Within transition-state theory on rev-vdW-DF2//r2SCAN+rVV10, tricarbonyl(trimethylenemethane)ruthenium adsorbed on a full inhibitor layer of aniline (bound by aniline → C6H6N* + H*; 4.5 per nm²), less one molecule per cell, on clean (001) surface of C54-type TiSi$_2$ (1.57 nm² periodic slab model) (remark: not checked against measurements; the slab has a lower form; with estimated vibrations) is found to have a log10 of the rate constant for non-dissociative desorption in s⁻¹ at 150 °C of 12.1. Within rev-vdW-DF2, the decomposition of surface-bound BF$_3$ to surface-bound BF$_2$ and fluorine adatom on Ir(111) (remark: this method missed its lab check; the top lies below the separated reactants or products) is found to have a forward barrier E$_a$,fwd, referenced to the adsorbed reactant of 0.81 eV and an E$_{TS}$ − E(gas-phase reactant) of 0.61 eV. the decomposition of surface-bound CHCHCO to surface-bound CHCHC and oxygen adatom on Rh(211) was studied in r2SCAN+rVV10//rev-vdW-DF2 (remark: not checked against measurements; the slab's lower magnetic state isn't used), where its reaction energy with each species adsorbed separately equals -0.49 eV. the Si(OH)$_3$-GeH$_3$ + H$_2$O$_2$ reaction in water (Si–Ge bond oxidation, cluster model of SiGe) (multistep oxidation in 1 M etchant with 3 extra explicit solvent waters) was studied in r2SCAN-D4/SMD//B3LYP-D4 (remark: this method missed its lab check; in ωB97M-V/SMD it lies below a neighboring minimum, so is no barrier from that side), where its G(TS1) − G(separated reactants) for Si–O bond formation with H transfer at 25 °C equals 56.0 kJ mol⁻¹. Within PBEsol + Boltzmann transport with a constant mean free path, HfRuP in P-62m, no. 189 (r2SCAN-relaxed structure) (remark: the same calculation in r2SCAN missed its lab check; a component's sign depends on the scattering that is assumed; so anisotropic that a polycrystal's value can lie far from the mean) is found to have an ordinary R$_H$ (B ∥ a, B → 0, 295 K) of 1.41 ×10⁻¹⁰ m³/C, a low-field ordinary R$_H$ (295 K, H ∥ c) of 20.9 ×10⁻¹⁰ m³/C and an orientation-averaged normal Hall coefficient at 295 K (low field, negative for n-type conduction) of 7.92 ×10⁻¹⁰ m³/C. Within ωB97M(2) with measured sublimation enthalpies, the reaction Ru(dmbd)(CO)3(g) + 3 O2(g) → Ru(s) + 9 CO(g) + 5 H2(g) (dmbd: 2,3-dimethylbutadiene) (remark: the same calculation in ωB97M-V missed its lab check) is found to have a reaction enthalpy ΔH at T = 298 K of -4.73 eV. GeH(GeH$_3$)$_2$–SiH$_3$ + H2O (aqueous Ge–Si cleavage, SiGe cluster model) (adduct-free direct route in pure H₂O, 3 explicit waters in addition to the reactants) was studied in ωB97M-V/SMD//B3LYP-D4 (remark: this method missed its lab check; the change with temperature is unreliable; ωB97M-V's barriers for Ge and SiGe are far above those from measured etch rates), where its effective activation Gibbs energy at 80 °C (maximum rise above the lowest preceding minimum, reactants included) equals 209.9 kJ mol⁻¹, its log10(k$_{Eyring}$/s⁻¹) per bond at 80 °C in pure water equals -18.2, its effective activation Gibbs energy at 160 °C (maximum rise above the lowest preceding minimum, reactants included) equals 221.4 kJ mol⁻¹ and its log10(k$_{Eyring}$/s⁻¹) per bond at 160 °C in pure water equals -13.7. Within r2SCAN, interstitial Au in ZrO2 in P42/nmc (remark: this charge state isn't settled) is found to have a distance between Au and its nearest neighbor O in the +4 charge state of 1.98 Å and a distance between Au and its nearest neighbor O in the -3 charge state of 2.31 Å. An O atom (bonded to 4 In; 3.50 Å from the defect) at interstitial H (charge -1; as a hydroxyl; nearest metals Zn at 2.4 Å, In at 2.7 Å, In at 2.8 Å, Ga at 2.9 Å and In at 3.1 Å) in amorphous mixed oxide of indium, gallium and zinc in the atomic proportions 2:2:1 was studied in r2SCAN (remark: not checked against measurements; a learned potential made the glass; metals trap two of the electrons, and in HSE06 such forms are almost never as stable as charge +1; without the cell's charged background, about 0.2 eV higher per unit of positive charge; with the core hole its sign may differ), where its O 1s binding energy shift without final-state effects, relative to the O average in the defect-free film equals -0.10 eV and its defect-induced initial-state shift in the O 1s binding energy of the same atom equals -0.20 eV. Within PBEsol on r2SCAN geometries, slip by 1/2[1-10] on (111) in AlAs in F-43m (in the shuffle set, under 2% tensile biaxial strain in the plane) (remark: not checked against measurements) is found to have an unstable stacking energy, atoms relaxed only perpendicular to the fault plane of 1090 mJ/m². Within harmonic transition-state theory on r2SCAN+rVV10//rev-vdW-DF2, the conversion of the adsorbed amidinate complex Al(Me-amd)I2 to surface-bound Al(Me-amd)I and I species on Al$_3$Sc(111) terminated by a mixed aluminum–scandium layer (Me-amd: N,N'-dimethylacetamidinate) (remark: the same calculation in rev-vdW-DF2 missed its lab check on barriers; an adsorbate has partly split) is found to have a log10(k$_1$/s⁻¹), forward step, T = 200 °C of 11.0, a log10(k$_1$/s⁻¹), forward step, T = 300 °C of 11.3 and a log10(k$_1$/s⁻¹), forward step, T = 400 °C of 11.4. A Ga atom (bonded to 4 O; 3.15 Å from the defect) at interstitial H (charge -1; as a hydroxyl; nearest metals In at 2.5 Å, In at 2.6 Å, In at 2.8 Å, Zn at 2.8 Å and Ga at 3.0 Å) in amorphous mixed oxide of indium, gallium and zinc in the atomic proportions 1:1:2 was studied in HSE06 on r2SCAN geometries (remark: such values missed their lab check; a learned potential made the glass; metals trap two of the electrons, and in HSE06 such forms are almost never as stable as charge +1; includes a lasting rearrangement of the glass), where its nuclear quadrupole coupling constant C_Q of ⁷¹Ga equals 23.4 MHz. Within ωB97X-D3(BJ), gaseous CF3CH2OCF2CHF2 (name: 1,1,2,2-tetrafluoroethyl 2,2,2-trifluoroethyl ether) is found to have a Hirshfeld charge per F atom of -0.09 e, a lowest partial atomic charge (Hirshfeld) of any carbon not bound to hydrogen of 0.21 e, a highest Hirshfeld net atomic charge on one carbon with no bonded hydrogen neighbours of 0.23 e, a total Hirshfeld charge of the CH$_2$ moiety of 0.13 e, a stockholder (Hirshfeld) charge on O of -0.15 e and a total Hirshfeld charge of the CH moiety of 0.20 e. Si0.5Ge0.5(100), with OH on each dimer's Si and H on its Ge, on alternate sides of the row, after replacing 2.4 OH per nm² by Cl (in-plane supercell area: 1.23 nm2) was studied in r2SCAN+rVV10 (remark: one random arrangement of the alloy), where its pre-modification mean Bader charge of surface Si that becomes bonded to 1 added Cl equals 1.08 e, its Q$_{Bader}$ (mean, after modification) of surface Si bonded to 1 added Cl equals 0.84 e, its pre-modification mean length of intact back-bonds to Ge and Si at surface Si sites that receive 1 added Cl equals 2.405 Å and its post-modification mean length of intact back-bonds to Ge and Si at surface Si sites with 1 added Cl equals 2.401 Å. A Zn substitutional on Mg in rock-salt MgO (1 × 10²⁰ neutral defects per cubic centimeter) was studied in r2SCAN + T-matrix and Boltzmann transport (remark: this method missed its lab check), where its avg. phonon-defect scattering rate (ΔM only, f = 2 THz) equals 0.31 ns⁻¹, its avg. phonon-defect scattering rate (ΔM only, f = 3 THz) equals 2.3 ns⁻¹, its avg. phonon-defect scattering rate (ΔM only, f = 4 THz) equals 14 ns⁻¹, its avg. phonon-defect scattering rate (ΔM only, f = 6 THz) equals 180 ns⁻¹, its avg. phonon-defect scattering rate (ΔM only, f = 8 THz) equals 38 ns⁻¹ and its avg. phonon-defect scattering rate (ΔM only, f = 12 THz) equals 18 ns⁻¹. An O atom (bonded to 1 In, 1 Ga and 2 Zn at 1.92 to 2.15 Å) in amorphous mixed oxide of indium, gallium and zinc in the atomic proportions 5:1:6 (defect-free, melt-quenched sample 2) was studied in r2SCAN (remark: such values missed their lab check; a learned potential made the glass), where its oxygen-17 quadrupolar coupling C_Q equals -2.00 MHz and its EFG tensor asymmetry equals 0.56.